First-principles data

At the r2SCAN meta-GGA level, a free-standing [110] nanowire (d = 0.48 nm) of cubic Ag (Fm-3m) (3 atoms per unit cell) shows an average change in bond distances from the unrelaxed bulk cut to the optimized geometry of -2.6 % and a maximum wire width measured from nucleus to nucleus of 2.9 Å.